ZrCoBi (space group F-43m)
functional: DFT (PBE)
electron effective mass: 1.67 m0

InNO4 (space group P3121)
functional: MS2
electron effective mass: 0.32 m0

YScIn2N4 (space group Cm)
functional: vdW-DF-cx
electron effective mass: 0.15 m0

AlBNAs (space group P-6m2), -0.5% biaxial strain in the (0001) plane
functional: DFT-LDA
electron effective mass: 0.23 m0

BaHI (barium hydride iodide) (space group P4/nmm), sheared by +3.38% between the [100] and [001] axes
functional: DFT (PBE)
electron effective mass: 0.46 m0

h-BN (space group P63/mmc), -1.5% uniaxial strain along [0001]
functional: DFT-LDA
electron effective mass: 0.49 m0

MgWO4 (magnesium tungstate) (space group I41/amd)
functional: DFT (PBE)
electron effective mass: 1.81 m0

ZnGeO2 (space group P4mm), P = 1 GPa
functional: r2SCAN+rVV10
remark: doubtful
electron effective mass: 0.56 m0

Ge4STeSe2 (space group Pm), under biaxial strain of -1.5% in the (001) plane, other dimensions fixed
functional: DFT (PBE)
electron effective mass: 0.25 m0

ordered WSe1.25Te0.75 (space group Cm)
functional: PBE+D3(BJ)
remark: doubtful
electron effective mass: 0.43 m0

Ti3SiO8 (space group C2/m), +0.8% isotropic strain within the (001) plane
functional: DFT (PBE)
electron effective mass: 0.94 m0

CsCu2Br3 (space group Cmcm)
functional: DFT (PBEsol)
electron effective mass: 0.30 m0

HfZrSi4N8 (space group Pm)
functional: r2SCAN+rVV10
electron effective mass: 0.77 m0

Cu2AlGaO4 (space group P-31m)
functional: vdW-DF-C09
electron effective mass: 0.55 m0

Sr2HfTiO6 (space group I4/m)
functional: r2SCAN meta-GGA
remark: doubtful
electron effective mass: 0.84 m0

wurtzite AlN (space group P63mc), -0.8% uniaxial strain along [0001]
functional: revPBE
electron effective mass: 0.29 m0

Al2B3N4P (space group Cm)
functional: GLLB-SC
electron effective mass: 0.73 m0

HfZr3O8 (space group P1)
functional: DFT (PBEsol)
electron effective mass: 1.39 m0

ordered SnS1.25Se0.75 (space group Cm)
functional: DFT (PBEsol)
electron effective mass: 0.36 m0

BiSbS3 (space group C2/m), constrained to the BiSbSe3 lattice
functional: rVV10
electron effective mass: 0.28 m0

wurtzite zinc telluride (space group P63mc)
functional: PW91
electron effective mass: 0.08 m0
expt.: ZnTe (F-43m): electron mass = 0.12 m_e (average weighted mass)

CaZnTi2O6 (space group P4/mmm)
functional: DFT (PBE)
electron effective mass: 0.39 m0

ordered Ga0.5Al0.5N (space group R3m), +3% isotropic strain within the (0001) plane
functional: PW91
electron effective mass: 0.19 m0

ordered Ge0.1Si0.9 (space group Imm2)
functional: DFT (PBEsol)
remark: doubtful
electron effective mass: 0.26 m0